First-principles data

At the r²SCAN level, a S-for-As substitution (next to 1 As) in InAlAs$_{2}$ (indium aluminum arsenide) (space group Amm2) (1/18 substitution) (remark: doubtful: it includes the strain energy of another functional's geometry) shows a ΔE$_{sub}$ of -0.1 eV.
At the GGA-PBEsol level, a P-for-As substitution (site 1 of 3) in In$_{2}$Ga$_{4}$As$_{5}$Sb (space group C2) (1/10 substitution) (remark: doubtful: it relaxed to a cell whose proportions differ from the given one's by over 8%) shows a ΔE$_{sub}$ of 0.0 eV.
According to GGA-PBEsol, a Rb-for-Cs substitution in Cs$_{2}$SbOF$_{5}$ (space group I4mm) (1/8 substitution) has a ΔE$_{sub}$ of 0.2 eV.
At the HSE level, Ga substituting for Al in Pd3Al (space group P4/mbm) (1 in 8) (remark: doubtful: it includes the strain energy of another functional's geometry) shows a ΔE$_{sub}$ of 0.6 eV.
According to LAK, an Al-for-Sn substitution in L12 Ni$_{3}$Sn (space group Pm-3m) (1/8 substitution) (remark: doubtful: it includes the strain energy of another functional's geometry) has a ΔE$_{sub}$ of -1.0 eV.
According to SevenNet-0 (machine-learned potential), an In-for-Zn substitution in LaZnNiGe$_{2}$ (lanthanum zinc nickel germanide) (space group I-4m2) (1/5 substitution) has a ΔE$_{sub}$ of 0.7 eV.
According to GGA-PBEsol, a C-for-N substitution in Ga$_{4}$NAs$_{2}$Sb (space group I-42m) (1/4 substitution) has a ΔE$_{sub}$ of 2.0 eV.
According to SCAN+rVV10, an Ir-for-Ag substitution in chalcopyrite silver indium selenide (space group I-42d) (1/8 substitution) (remark: doubtful: it includes the strain energy of another functional's geometry) has a ΔE$_{sub}$ of 2.8 eV.
At the r²SCAN level, a Ga-for-Si substitution in Ti$_{10}$Ge$_{3}$Si$_{3}$ (space group P-62m) (1/6 substitution) shows a ΔE$_{sub}$ of 0.8 eV.
According to r²SCAN, a Ge-for-Al substitution (site 3 of 4) in Al$_{4}$NP$_{3}$ (space group Cm) (1/16 substitution) has a ΔE$_{sub}$ of 2.5 eV.
According to PET-MAD-S 1.6 (machine-learned potential), a Sn-for-In substitution (site 2 of 2) in Ca$_{9}$In$_{3}$O$_{2}$ (calcium indium oxide) (space group P-3m1) (1/6 substitution) has a ΔE$_{sub}$ of -0.9 eV.
At the PET-OMat-S (machine-learned potential) level, an In-for-Zn substitution in Hf-Pd-Zn compound Hf$_{3}$Pd$_{3}$Zn$_{2}$ (space group P6$_{3}$/mcm) (1/8 substitution) shows a ΔE$_{sub}$ of 0.1 eV.
According to PET-OMAD-S (machine-learned potential), a Ga-for-Ta substitution (site 3 of 3) in 4Ha-tantalum diselenide (1/12 substitution) (remark: doubtful: it includes the strain energy of another functional's geometry) has a ΔE$_{sub}$ of 2.6 eV.
At the r²SCAN level, Ba substituting for Cs (site 2 of 2) in CsFeF4 (space group P4/nmm) (1 in 4) (remark: not the ground state; doubtful: two programs disagree under PBEsol) shows a ΔE$_{sub}$ of -3.3 eV.
According to r2SCAN+SOC, Ta substituting for Ca (11-fold site) in Ca2AuGe2 (space group C2/m) (1 in 12) (remark: doubtful: it includes the strain energy of another functional's geometry) has a ΔE$_{sub}$ of 3.3 eV.
According to r2SCAN+D3(BJ), a Sb-for-As substitution in InAsS$_{3}$ (space group Pnma) (1/8 substitution) has a ΔE$_{sub}$ of -0.7 eV.
At the r²SCAN level, Zn substituting for Mg (site 1 of 2) in Mg3Pt12Ag (space group P4/mmm) (1 in 6) shows a ΔE$_{sub}$ of 1.0 eV.
At the HSE level, a Sr-for-Ba substitution in Ba$_{2}$CuN$_{2}$ (barium copper nitride) (space group I4/mmm) (1/10 substitution) shows a ΔE$_{sub}$ of -0.1 eV.
According to PET-OMat-S (machine-learned potential), Ga substituting for Zn in Cu2ZnSiS4 (space group Pmn21) (1 in 4) has a ΔE$_{sub}$ of 1.1 eV.
At the GGA-PBEsol level, a Ru-for-Fe substitution in Mn-Fe-Ga compound MnFe$_{2}$Ga$_{3}$ (space group Cmmm) (1/12 substitution) shows a ΔE$_{sub}$ of 0.2 eV.
At the GGA-PBEsol level, As substituting for O (4-fold site) in MgCu2O3 (space group Pmmn) (1 in 24) shows a ΔE$_{sub}$ of 5.2 eV.
At the GGA-PBEsol level, an Ag-for-Pd substitution in Co-Pd-Ni compound Co$_{3}$PdNi$_{6}$ (space group P2$_{1}$/m) (1/4 substitution) shows a ΔE$_{sub}$ of 0.6 eV.
At the r²SCAN level, a Mn-for-Cr substitution in Cr-Cu-Al compound CrCuAl$_{2}$ (space group P4/mmm) (1/8 substitution) shows a ΔE$_{sub}$ of -0.5 eV.
According to GGA-PBEsol, a Na-for-Ti substitution (8-fold site) in Ti$_{5}$Ge$_{3}$ (titanium germanide) (space group P6$_{3}$/mcm) (1/20 substitution) has a ΔE$_{sub}$ of 3.0 eV.
According to MS-PBEl, an In-for-Al substitution in Hf-Ti-Al compound HfTi$_{2}$Al$_{4}$ (space group I4/mmm) (1/16 substitution) (remark: doubtful: it includes the strain energy of another functional's geometry) has a ΔE$_{sub}$ of 0.5 eV.
At the r2SCAN-L level, a Se-for-P substitution in Ga$_{3}$AlP$_{2}$Sb$_{2}$ (space group C2) (1/8 substitution) (remark: doubtful: it includes the strain energy of another functional's geometry) shows a ΔE$_{sub}$ of 0.6 eV.
At the rVV10 level, a Pt-for-Pd substitution (12-fold site) in La$_{3}$Pd$_{5}$Si (lanthanum palladium silicide) (space group C2/m) (1/20 substitution) (remark: doubtful: it includes the strain energy of another functional's geometry) shows a ΔE$_{sub}$ of -0.5 eV.
At the r2SCAN-L level, Sn substituting for Zr in ZrTi2TaN4 (space group P2/m) (1 in 4) (remark: doubtful: it includes the strain energy of another functional's geometry) shows a ΔE$_{sub}$ of 6.3 eV.
At the r²SCAN level, S substituting for N in Mo3Pd2N (space group P4132) (1 in 4) shows a ΔE$_{sub}$ of 1.1 eV.
According to GGA-PBEsol, a Ge-for-P substitution (site 2 of 2) in B$_{2}$PSb (space group R3m) (1/18 substitution) (remark: doubtful) has a ΔE$_{sub}$ of 0.6 eV.
At the r²SCAN level, a W-for-Nb substitution in Nb-Pd compound Nb$_{2}$Pd (space group Fmmm) (1/18 substitution) shows a ΔE$_{sub}$ of 0.4 eV.
At the r2SCAN+D4 level, an In-for-Al substitution (site 1 of 6) in Al$_{2}$AsSb (space group Pm) (1/12 substitution) (remark: doubtful: it includes the strain energy of another functional's geometry) shows a ΔE$_{sub}$ of 0.4 eV.